Simulation summary

| crystal | case | method | remark | ΔE_seg (reference: most stable solute site in bulk Cu, negative = segregation favored) [eV] |
|---|---|---|---|---|
| diffusive transport of ruthenium along the Σ3[1-10](112) symmetric tilt GB in copper (fcc) | - | RPBE | the same calculation in r2SCAN missed its lab check | -0.04 |
| Sn diffusion along the coincidence interface of Cu(111) with N-terminated TiN(111) | matched at 4:3 surface cells, rotated by 30°, TiN strained by -2.4% and -2.4% | r²SCAN | this method missed its lab check; an idealized interface | -0.05 |
| C diffusion along the coincidence interface of Cu(111) with Ta-terminated WC-type TaN(0001) | matched at 4:3 surface cells, rotated by 30°, TaN strained by -0.6% and -0.6% | GGA-PBEsol | the same calculation in r2SCAN missed its lab check; an idealized interface; some host atoms leave their sites in the lowest form | -1.95 |
| boundary diffusion of Mg along the commensurate (coincidence) Cu(111)/3C-SiC(111) interface, Si termination | matched at 13:9 surface cells, rotated by 13.9°, SiC strained by -1.4% and -1.4% | RPBE | the same calculation in r2SCAN missed its lab check; an idealized interface | -0.25 |